DFT results

Compound, Space group, System, Method, Remark, Result
tetragonal Ti3Cu2Al, P4/mmm, "substitutional Co impurity at the Cu site (Co_Cu), site fraction 1/8", DFT (r2SCAN), -, lattice constant a 2.824 Å; lattice constant c 11.10 Å; mean distance from the doped site to its 12 nearest neighbours 2.701 Å; change in volume per atom 0.431 %
Ta4Nb2C3, P3m1, -, SCAN+rVV10, -, density of states within about 0.4 eV of the Fermi level 0.288 states/eV per atom
Co5Pt4, -, "(110)-cut slab, film thickness ~11 Å, {100}-oriented with respect to the parent cubic axes, Fe in place of the outermost Co", hybrid DFT (HSE06), -, work function 4.67 eV
HfFeCoGa, F-43m, "Ir substituting for Co, 1 in 8", PBEsol+SOC, -, density of states within about 0.4 eV of the Fermi level 0.493 states/eV per atom
monoclinic Ga6PAs2Sb3, Cm, "neutral interstitial Sb (Sb_i), simulation box of 36 atoms", DFT (LDA), -, calculated gap between filled and empty levels 0.000 eV
Ra2CaSeO6, Fm-3m, "(110) surface, 11.7 Å film", hybrid DFT (HSE06), -, calculated smallest direct gap 3.092 eV
tetragonal LaAu2Ag2, I4/mmm, -, N12, -, volume 21.8 Å³/atom
L12 PdCu3, Pm-3m, "Y substituting for Pd, 1 in 8", DFT (r2SCAN), -, substitution energy 0.84 eV
monoclinic In4NAs2Sb, Cm, -, DFT (r2SCAN), -, volume 26.6 Å³/atom
HfNbCS, P-6m2, -, PET-OMat-S (machine-learned potential), -, bulk modulus 183 GPa
hexagonal CoNiGe (10-10) surface, P-62m, film 22.8 angstroms in thickness, hybrid DFT (HSE06), doubtful, work function 4.54 eV
monoclinic Sc2TaNbO8, C2, "substitutional N impurity at the O site (N_O) (site 4 of 4), site fraction 1/32", DFT (r2SCAN), -, substitution energy 5.40 eV
monoclinic Cd3Zn3Se5Te, Cm, -, DFT (r2SCAN), -, lattice constant a 14.06 Å; lattice constant b 4.220 Å; lattice constant c 11.93 Å
NaNiO6I, P312, "(11-20) surface, 9.9 Å film", DFT (r2SCAN), -, largest spin moment on one atom 0.873 μB
rhombohedral InGa2AlO6, R-3, "neutral interstitial Al (Al_i), simulation box of 40 atoms", hybrid DFT (HSE06), -, calculated widest gap near the Fermi level 2.478 eV; calculated gap between filled and empty levels 0.000 eV
cubic TaV2Ru, F-43m, -, HISS, -, density of states within about 0.4 eV of the Fermi level 0.674 states/eV per atom
Cd2Zn3Se5, R3m, -, hybrid DFT (HSE06), -, lattice constant a 4.147 Å; lattice constant c 51.20 Å; density 5.330 g/cm³; mean distance to the nearest neighbour 2.503 Å; shortest distance between two atoms 2.460 Å
YSiO, R-3m, "(11-20) surface, 3.8 Å film", EV93, -, ionization potential 3.25 eV
W2PtPd3, -, "(110)-cut slab, about 9 Å thick, orientation given in the ordered crystal's axes, with nickel in place of the outermost palladium", hybrid DFT (HSE06), -, work function 5.08 eV
triclinic Ca3Cu8Ga3, P-1, "neutral Cu vacancy (V_Cu) (next to 3 Ca, 3 Cu and 4 Ga), simulation box of 28 atoms", DFT (r2SCAN), -, mean outward shift of the defect site's first shell of neighbours -0.014 Å; largest shift of a host atom 0.210 Å
triclinic Zr2Ti2Se5Te3, P1, "neutral Zr vacancy (V_Zr) (next to 4 Se and 2 Te), simulation box of 36 atoms", DFT (LDA), -, density of states within about 0.4 eV of the Fermi level 0.378 states/eV per atom
tetragonal RbNaTa2O6, P4/mmm, "neutral H interstitial (H_i), 30-atom supercell, elemental reference states", MS-B86bl, doubtful: it includes the strain energy of another functional's geometry, formation energy 1.24 eV
tetragonal Hf2Pd9Bi, P4/mmm, "neutral Pd vacancy (V_Pd) (site 4 of 4), simulation box of 24 atoms", vdW-DF2, -, density of states within about 0.4 eV of the Fermi level 0.355 states/eV per atom
rhombohedral V2NbTa2C5, R-3m, -, r2SCAN+SOC, -, density of states within about 0.4 eV of the Fermi level 0.409 states/eV per atom